Simulation summary

crystal	symmetry	system	theory	remark	result
α-Al2O3	-	point defect Sn_Al, overall spin moment 0 μB when the defect charge is +1, 1 μB when it is 0	DD-r2SCAN	one charge is never the lowest (negative U); from an extrapolated curve; such barriers missed their lab check, and real ones can be far lower	electron capture barrier E_b (classical, CCD, initial charge state q = +1) 0.14 eV
the gas-phase reaction CrCp2 + HF → CrCpF + CpH	-	-	CCSD(T)//PBE0-D3(BJ)	not checked against measurements; a ground state's spin is unsure; the program warned about an electronic state	ΔH_rxn at 298 K 87.3 kJ mol⁻¹
CCHCHCHCC* → CCHCHCHC* + C* on Rh(100)	-	-	harmonic transition-state theory on RPBE//rev-vdW-DF2	-	log10 k_fwd (s⁻¹) at 200 °C 2.3; log10 k_fwd (s⁻¹) at 300 °C 4.2; log10 k_fwd (s⁻¹) at 400 °C 5.5; log10 k_b (s⁻¹ per site, unit coverages) at 300 °C 0.8
amorphous Ga-Zn oxide (Ga:Zn = 5:1)	-	O atom (bonded to 2 Ga and 1 Zn; 3.31 Å from the defect) at interstitial H (charge -1; as H on metal; nearest metals Ga at 1.6 Å, Zn at 1.9 Å, Ga at 3.0 Å, Ga at 3.2 Å and Ga at 3.2 Å)	HSE06 on r2SCAN geometries	such values missed their lab check; a learned potential made the glass; usually not the lowest form at this charge	¹⁷O C_Q 5.87 MHz
TS for the abstraction AlH(CH3)2 + CF3 → Al(CH3)2 + CHF3 in the gas phase	-	via the spin-doublet route	ωB97X-D3(BJ)	-	integrated spin density on the atoms of reactant 1 0.51
Ga-Zn-O in the amorphous phase (Ga:Zn at. ratio 1:2)	-	O atom (of those within 4 Å) whose 1s level changes most at an O vacancy (charge 0)	r2SCAN with half a core hole	such values missed their lab check; a learned potential made the glass; some sites include a lasting rearrangement of the glass	first-moment (centroid) shift ΔE of the O K-edge absorption versus the same atom in the defect-free host, mean for 28 sites -0.08 eV; O K-edge XAS center-of-mass shift relative to the same atom with no defect (bottom of the range over 28 sites) -0.49 eV; defect-induced shift of the O K-edge XAS centroid for the same atom (highest of 28 sites) 0.55 eV; 1σ dispersion of the change in X-ray absorption centroid position at the oxygen K edge over 28 sites 0.21 eV; defect-induced shift of the O K-edge XANES centroid for the same atom (mean of the 6 sites with 2 Ga + 1 Zn coordination) -0.12 eV; defect-induced shift of the O K-edge XANES centroid for the same atom (mean of the 5 sites with 1 Ga + 2 Zn coordination) 0.13 eV
Ag(111) (clean surface)	-	ordered monolayer of the thiol C11H22S (R-SH → RS* + ½ H2, R = undec-10-enyl), 4.63 molecules per square nanometre, with 1 in the computational cell	rev-vdW-DF2	not checked against measurements; without the metal adatoms that real thiolates bind	average reaction energy per adsorbate (uncoated surface and gas as reference, negative = favourable) -1.53 eV; ΔE_rxn per unit area (vs uncoated surface + gas, negative if exothermic) -7.1 eV/nm²
one yttrium atom on free-standing monolayer 1H-MoSe2 with oxygen in place of one selenium of the upper face	-	at the preferred binding site	r2SCAN+rVV10	-	height relative to the layer mid-plane (negative below) 2.58 angstrom; q_Bader(Y) 1.78 e; Hirshfeld-partitioned spin magnetization on Y 0.02 μ_B; net spin magnetization 1 μ_B; nearest-neighbour Y–O distance 2.13 angstrom; nearest-neighbour Y–Se distance 2.62 angstrom
Ti2N	P42/mnm	point defect B_i, minimum-energy position, for B2H6 decomposing to dissolved B and free H2	r2SCAN+rVV10 on rescaled r2SCAN geometries	not checked against measurements	dissolution energy neglecting zero-point vibrations 0.58 eV; energy of solution corrected for zero-point vibrations using r2SCAN frequencies 0.25 eV
Ru	Fm-3m	(111) equi-biaxial tensile straining with free Poisson relaxation perpendicular to the plane	r²SCAN	run without spin, though a magnetic state lies lower at the highest stress; past the first instability in r2SCAN	average biaxial true stress at 4% equibiaxial strain 24.3 GPa; average biaxial true stress at 6% equibiaxial strain 32.3 GPa; average biaxial true stress at 8% equibiaxial strain 38.0 GPa; average biaxial true stress at 10% equibiaxial strain 41.9 GPa; average biaxial true stress at 12% equibiaxial strain 44.0 GPa; average biaxial true stress at 14% equibiaxial strain 44.3 GPa
the gas-phase ligand exchange In(CH3)3 + SiCl(CH3)3 → In(CH3)2Cl + Si(CH3)4	-	-	ωB97M-V//ωB97X-D3(BJ)	not checked against measurements	Δ_rH(298 K) -48.7 kJ mol⁻¹; molar Gibbs energy change on reaction at 100 °C and a pressure of 1 bar -40.1 kJ mol⁻¹; molar Gibbs energy change on reaction at 200 °C and a pressure of 1 bar -38.1 kJ mol⁻¹; molar Gibbs energy change on reaction at 300 °C and a pressure of 1 bar -36.1 kJ mol⁻¹; molar Gibbs energy change on reaction at 400 °C and a pressure of 1 bar -34.2 kJ mol⁻¹
GaN(0001) with every outermost Ga singly capped (NH2:NH3 = 3:1), following NH2 → Br ligand exchange at 8.6 nm⁻²	-	1.05 nm² supercell	r2SCAN+rVV10	a rebuilt layer, which a real surface needn't reach; the polar slab has an unscreened field	ΔV_vac relative to the unmodified surface, referenced to the bulk-like potential in the slab interior 2.64 eV